Computed values

* BiSbTe₃ (space group R3m, no. 160): HSE06+D3(BJ) calculated VBM–CBM gap 0.3 eV
* SiSn (space group F-43m), (110) surface, 12.7 Å film, hydrogen-capped: HSE06@PBE calculated VBM–CBM gap 1.5 eV
* wolframite-type scandium tantalate: HSEsol calculated VBM–CBM gap 5.7 eV
* GaHfP₂F (space group Amm2, no. 38): HSE calculated VBM–CBM gap 0.4 eV
* HfZr₂TiO₈ (space group Cmm2, no. 35): rSCAN calculated VBM–CBM gap 2.9 eV
* Mo3S4SeTe (space group Cm), sheet, 3 layers: HSEsol calculated VBM–CBM gap 0.9 eV
* BVS₄ (space group I4̄, no. 82), (100) face, 5.1 Å thick: HSE calculated VBM–CBM gap 1.6 eV
* InBi (indium bismuthide), (100)-cut slab, approximately 10 Å thick, with As on the outermost Bi sites: PBEsol+D3(BJ) calculated VBM–CBM gap 0.0 eV
* 3C-gallium(III) phosphide, (110) face, 13.6 Å thick: HSE06@PBE calculated VBM–CBM gap 1.6 eV [experiment: bulk GaP (zincblende, F-43m): band gap 2.25 eV (300 K)]
* ordered Ga₀.₂₅Al₀.₇₅As (space group Cm, no. 8), (010) face, 8.0 Å thick: HSE06@PBE calculated VBM–CBM gap 2.3 eV [experiment: bulk Ga0.25Al0.75As (alloy, F-43m): band gap 2.0 eV (300 K, indirect, Schottky barrier photoresponse)]
* low quartz (silicon dioxide), (0001) face, 5.5 Å thick: PBE0@PBE calculated VBM–CBM gap 6.2 eV [experiment: bulk SiO2 (quartz, P3121): band gap 9.0 eV (approximate)]
* ScInGa₂O₆ (space group P3̄m1, no. 164), (101̄0) face, 8.6 Å thick: GGA-PBE calculated VBM–CBM gap 1.9 eV
* CuFeCl4 (space group C2/m), sheet, 2 layers: rev-vdW-DF2 calculated VBM–CBM gap 0.0 eV
* zinc-blende InP (space group F-43m): HSE06@PBE calculated VBM–CBM gap 1.1 eV [experiment: band gap 1.29 eV (zinc-blende)]
* GeAsSe (space group Pnna, no. 52), two-dimensional (2D) nanosheet, 3 layers thick: HSE06@PBE calculated VBM–CBM gap 2.5 eV
* Pt2GeSi (space group Pmn21): revPBE calculated VBM–CBM gap 0.0 eV
* Na₃Li₃ZnGa₂ (space group Cm, no. 8): RPBE calculated VBM–CBM gap 0.0 eV
* Pt6NiPdSi8 (space group Cm): GGA-PBEsol calculated VBM–CBM gap 0.0 eV
* Sr₂TiSnO₆ (space group Fm3̄m, no. 225): r2SCAN0 calculated VBM–CBM gap 5.8 eV
* ordered Mg₀.₅Zn₀.₅O (space group R3m, no. 160), (112̄0) face, 9.8 Å thick: PBE+D3 calculated VBM–CBM gap 1.8 eV [experiment: Mg0.5Zn0.5O (alloy): band gap 4.5 eV (film)]
* MgCo6Si5Ge (space group P-6m2): r²SCAN calculated VBM–CBM gap 0.0 eV
* Sr₂MgH₆, (101̄0)-cut slab, film thickness ~9 Å, plane indexed on the ordered lattice, Br replacing the outermost H atoms: HSE06@PBE calculated VBM–CBM gap 3.2 eV
* zinc-blende indium(III) antimonide (space group F4̄3m, no. 216), (110) face, 4.7 Å thick: BLYP calculated VBM–CBM gap 1.0 eV [experiment: bulk InSb (zincblende, F-43m): band gap 0.17 eV (300 K)]
* YAg₂ (space group I4/mmm, no. 139), (100) face, 9.1 Å thick: GGA-PBE calculated VBM–CBM gap 0.0 eV